DFT results

Crystal; Method; Remark; Solute supersaturation Δμ [eV]
GaAs:Zn ([Zn] = 10^17 cm⁻³, growth temperature 550 °C, anion share 0.3); HSE (33% exact exchange) defect and phase energies with PBEsol corrections in mass action; -; -0.707
GaAs, doped with 10^19.35 cm⁻³ Be, grown at 600 °C with anion share 0.7; HSE (33% exact exchange) defect and phase energies with PBEsol corrections in mass action; -; 0.0403
50% GaSb-alloyed AlSb:Zn (N_Zn = 10^17.6 cm⁻³, T_growth = 500 °C, anion share = 0.27); HSE (33% exact exchange) defect and phase energies with PBEsol corrections in mass action; -; -0.635
beryllium-doped CuGaSe2 with a dopant concentration of 10^16 cm⁻³, grown at 950 °C with anion and copper shares of 1 and 1 respectively; VASP (PBEsol); -; -1.22
ZnSe:Li ([Li] = 10^19 cm⁻³, growth temperature 1000 °C, anion share 1); HSE (33% exact exchange) defect and phase energies in mass action; -; -0.294
solid solution of 15 mol% ZnSe in ZnS, Na-doped at a level of 10^16.4 cm⁻³, grown under hydrogen (10^−1 bar, 1000 °C, anion share 1) and thermally annealed at 500 °C; HSE (33% exact exchange) defect and phase energies in mass action; hydrogen from H2 or its compound with the anion, whichever gives it the lower chemical potential; -0.161